Computed values

Compound & Space group & Functional & Colour CIELAB (L*) & Colour CIELAB (a*) & Colour CIELAB (b*) & Colour CIELAB (C*) \\
\hline
Pd2AuO4 & I4_1/a & DFT-r2SCAN & 67 & -1 & 0.00 & 1 \\
La2Ni3As4 & P-4m2 & DFT-r2SCAN & 73 & 4 & 6 & 7 \\
LaAgSi & Immm & DFT-r2SCAN & 75 & -6 & 6 & 9 \\
Ni2PdTe2 & C2/c & DFT-r2SCAN & 78 & 4 & 8 & 9 \\
Hf3Ru3GeAs2 & P-62m & DFT-r2SCAN & 77 & 2 & 2 & 3 \\
Nb2VB4 & Immm & DFT-r2SCAN & 77 & -2 & 1 & 3 \\
Ca4Ag3In & Pmm2 & DFT-r2SCAN & 86 & -2 & 5 & 6 \\
NiCu4Au5 & P4/mmm & DFT-r2SCAN & 84 & 1 & 9 & 9 \\